DFT results

Formula	System	Method	Remark	Result
*CHCHCHCCCHO + *O → *CCHCHCCCHO + *OH on Rh(211)	-	rev-vdW-DF2	not checked against measurements	reaction energy at infinite separation of the adsorbed species -0.52 eV
the reaction CH3C(CH)C(CH2)CH3* → CH3C(CH)C(CH)CH3* + H* on Ru(10-11)	-	optB88-vdW//rev-vdW-DF2	not checked against measurements	reaction energy at infinite separation of the adsorbed species -0.48 eV
CHCHCHC* dissociation into CHCHC* and CH* on Pt(111)	-	r²SCAN+rVV10//rev-vdW-DF2	not checked against measurements	reaction energy at infinite separation of the adsorbed species -0.37 eV
Cu2O(100) with 5.6 bridging OH per nm² (a model of copper's native oxide)	reaction O-H* + RuCpEt(CO)2 → O-RuEt(CO)2* + CpH (RuCpEt(CO)2 = dicarbonyl(cyclopentadienyl)(ethyl)ruthenium), 1.43 nm² cell	rev-vdW-DF2//r²SCAN+rVV10	not checked against measurements	energy of the adsorbed products relative to the separated reactants 0.61 eV; energy of the separated products relative to the separated reactants 0.89 eV; energy of the separated products relative to the separated reactants, with surface annealing 0.54 eV; ΔE_des (gaseous product) 0.28 eV